Crystal & Symmetry & System & Method & Remark & E$_{surf}$ [J/m²] & observed \\
\hline
Sr2ZrTiO6 & I4/m & (100) surface, 5.7 Å film & vdW-DF-C09 & doubtful: it includes the strain energy of another functional's geometry & 1.30 & - \\
AsIn$_{3}$P$_{2}$ & I-4m2 & (100) surface, 4.3 Å slab & DFT-PBE & - & 0.43 & - \\
Re3Ni & P63/mmc & (0001) surface, 6.6 Å film & optB88-vdW & doubtful: it includes the strain energy of another functional's geometry & 3.30 & - \\
α-cristobalite GeO$_{2}$ & P4$_{1}$2$_{1}$2 & (001) surface, 7.2 Å slab & vdW-DF & doubtful: it includes the strain energy of another functional's geometry & 1.36 & - \\
L12-ordered Fe$_{3}$Pt & - & (111) surface, 8.6 Å slab & EAM (force field) & - & 2.09 & - \\
fluorite-type AuIn$_{2}$ & - & (110) surface, 11.8 Å slab & WC & doubtful: it includes the strain energy of another functional's geometry & 0.73 & - \\
hcp Y & - & (11-20) surface, 9.0 Å slab & MEAM (force field) & - & 1.62 & - \\
ordered CdS$_{0.5}$Te$_{0.5}$ & R3m & (11-20) surface, 8.9 Å slab & Stillinger-Weber (force field) & - & 0.66 & - \\
alpha-NiS & - & (10-10) surface, 11.9 Å slab & DFT-PBE & - & 0.44 & - \\
PtCuAl & Ima2 & (010) surface, 9.8 Å film & SevenNet-0 (machine-learned potential) & - & 1.20 & - \\
Cr$_{2}$Si$_{6}$W & C222 & (001) surface, 6.4 Å slab & DFT-PBE & doubtful: it includes the strain energy of another functional's geometry & 1.85 & - \\
FeSi-type OsSi & - & (001) surface, 7.1 Å slab & DFT-PBEsol & - & 2.85 & - \\
bcc Mo & - & (001) surface, 7.9 Å slab & DFT (LDA) & doubtful: it includes the strain energy of another functional's geometry & 3.76 & Mo (Im-3m): mean surface energy 1.96 J/m² (at melting point) \\
B2 ScCu & Pm-3m & (110) surface, 9.2 Å film & optB86b-vdW & doubtful: it includes the strain energy of another functional's geometry & 1.49 & - \\
CHf$_{3}$N$_{2}$ & P-3m1 & (10-10) surface, 8.4 Å slab & DFT-PBEsol & doubtful: it includes the strain energy of another functional's geometry & 3.04 & - \\
CdZnSe2 & P3m1 & (11-20) surface, 8.2 Å film & PBEsol+D3(BJ) & doubtful: it includes the strain energy of another functional's geometry & 0.51 & - \\
FO$_{2}$RbS & P2$_{1}$/m & (001) surface, 13.6 Å slab & PBE+D3(BJ) & doubtful: it includes the strain energy of another functional's geometry & 0.17 & - \\
CdSnTe3 & R3m & (11-20) surface, 8.9 Å film & DFT (r2SCAN) & doubtful: it includes the strain energy of another functional's geometry & 0.04 & - \\
NiAs-type SnCu & P63/mmc & (10-10) surface, 10.7 Å film & DFT (LDA) & doubtful: it includes the strain energy of another functional's geometry & 1.02 & - \\
wurtzite AsGa & P6$_{3}$mc & (11-20) surface, 10.1 Å slab & RPBE & doubtful: it includes the strain energy of another functional's geometry & 0.37 & AsGa (zinc-blende, F-43m): surface energy 0.86 J/m² ((110) face) \\
FeMn & P4/mmm & (110) surface, 6.9 Å slab & DFT-PBE & doubtful: it includes the strain energy of another functional's geometry & 3.33 & - \\
LiZn & Pm-3m & (110) surface, 6.4 Å film & SevenNet-l3i5 (machine-learned potential) & - & 0.46 & - \\
Li4NH & I41/a & (001) surface, 9.8 Å film & DFT-PBEsol & - & 0.88 & - \\
ordered Hf$_{0.5}$Zr$_{0.5}$O$_{2}$ & P2$_{1}$/m & (010) surface, 3.6 Å slab & DFT-PBEsol & - & 0.99 & - \\
PdTeSe & P3m1 & (11-20) surface, 9.9 Å film & SevenNet-l3i5 (machine-learned potential) & - & 0.36 & - \\
GaAlN2 & P3m1 & (11-20) surface, 6.3 Å film & vdW-DF & doubtful: it includes the strain energy of another functional's geometry & 2.12 & - \\
alpha-cristobalite O$_{2}$Si & P4$_{1}$2$_{1}$2 & (100) surface, 7.5 Å slab & BKS (force field) & - & 1.82 & O2Si (phase not stated): mean surface energy 0.287 J/m² \\
CoFeNi$_{2}$ & Pmmm & (110) surface, 6.0 Å slab & DFT-PBEsol & - & 1.83 & - \\
Ti2NbCN2 & Immm & (001) surface, 13.7 Å film & DFT-PBE & - & 2.39 & - \\
C54 TiGe2 & Fddd & (010) surface, 6.4 Å film & optB88-vdW & doubtful: it includes the strain energy of another functional's geometry & 1.23 & - \\
Mg2Hg2S3Se & R3m & (11-20) surface, 10.5 Å film & DFT-PBE & - & 0.32 & - \\
O$_{4}$TaY & P2$_{1}$ & (100) surface, 5.2 Å slab & SevenNet-0 (machine-learned potential) & - & 0.89 & - \\